How well do first-principles methods describe β-brass (CuZn) (Pm-3m)?

### Resistivity at 300 K
| source | value | notes |
|---|---|---|
| r²SCAN | 3.955 μΩ cm | calculated |
| GGA-PBEsol | 4.391 μΩ cm | calculated |
| lab | 5 μΩ cm | - |
| lab | 6 μΩ cm | 298 K |
| lab | 4 μΩ cm | β, 298 K, ordered, approximate, read from composition curve |

### Density
| source | value | notes |
|---|---|---|
| r²SCAN | 8.61 g/cm³ | calculated |
| r²SCAN+rVV10 | 8.72 g/cm³ | calculated |
| GGA-PBEsol | 8.69 g/cm³ | calculated |
| GGA-PBE | 8.199 g/cm³ | calculated |
| lab | 8.32 g/cm³ | zhanghengite, calculated from X-ray cell |

### C11
| source | value | notes |
|---|---|---|
| r²SCAN+rVV10 | 154 GPa | calculated |
| revTPSS | 155 GPa | calculated |
| r²SCAN | 146 GPa | calculated |
| PET-OMat-S (machine-learned potential) | 122.7 GPa | calculated |
| optB88-vdW | 114.6 GPa | calculated |
| GGA-PBE | 122.3 GPa | calculated |
| BEEF-vdW | 113 GPa | calculated |
| r²SCAN+D3 | 158 GPa | calculated |
| rVV10 | 121 GPa | calculated |
| GGA-PBEsol | 145.3 GPa | calculated |
| DFT-LDA | 162 GPa | calculated |
| revPBE+D3 | 154 GPa | calculated |
| WC | 143.2 GPa | calculated |
| HSEsol | 141 GPa | calculated |
| lab | 129 GPa | B2, single crystal, 298 K |

### Formation energy
| source | value | notes |
|---|---|---|
| optB86b-vdW | -0.094 eV/atom | calculated |
| LAK | -0.097 eV/atom | calculated |
| r²SCAN+D4 | -0.109 eV/atom | calculated |
| PBE+D3 | -0.096 eV/atom | calculated |
| rev-vdW-DF2 | -0.09 eV/atom | calculated |
| HSE | -0.121 eV/atom | calculated |
| BLYP | -0.04 eV/atom | calculated |
| AM05 | -0.105 eV/atom | calculated |
| HSE06+D3 | -0.132 eV/atom | calculated |
| PET-OMat-S (machine-learned potential) | -0.092 eV/atom | calculated |
| r²SCAN | -0.108 eV/atom | calculated |
| DFT-LDA | -0.11 eV/atom | calculated |
| r²SCAN+rVV10 | -0.112 eV/atom | calculated |
| PBE0 | -0.125 eV/atom | calculated |
| lab | -23.45 kJ/mol, or -0.1215 eV/atom | formation enthalpy, β′, 298 K |

### Bulk modulus
| source | value | notes |
|---|---|---|
| OFR2 | 141 GPa | calculated |
| r²SCAN, Reuss's bound at 300 K | 124 GPa | calculated |
| r²SCAN | 136 GPa | calculated |
| r²SCAN+D3 | 146 GPa | calculated |
| optB88-vdW | 110.4 GPa | calculated |
| RPBE | 100.9 GPa | calculated |
| GGA-PBE | 114.3 GPa | calculated |
| HSE | 112 GPa | calculated |
| GGA-PBEsol | 137.3 GPa | calculated |
| r²SCANh | 132 GPa | calculated |
| RPA, on the r²SCAN structure | 118 GPa | calculated |
| SCAN | 137 GPa | calculated |
| LAK | 120 GPa | calculated |
| DFT-LDA | 152.8 GPa | calculated |
| lab | 116.2 GPa | 298 K, adiabatic |
| lab | 116 GPa | - |
| lab | 116.1 GPa | 298 K, adiabatic, from single-crystal elastic constants, ultrasonic |